First-principles data

amorphous InGaZnO4 (a-InGaZnO4), O atom (bonded to 1 Ga and 3 Zn; 3.60 Å from the defect) at an O vacancy holding two H (charge 0; as two H on metals; the missing O was bonded to 1 Ga and 3 Zn; nearest metals Zn at 1.7 Å, Zn at 1.9 Å, Zn at 2.5 Å, Ga at 3.1 Å and In at 3.4 Å) by LAK on r2SCAN geometries (remark: such values missed their lab check; a learned potential made the glass) → ¹⁷O C_Q -2.38 MHz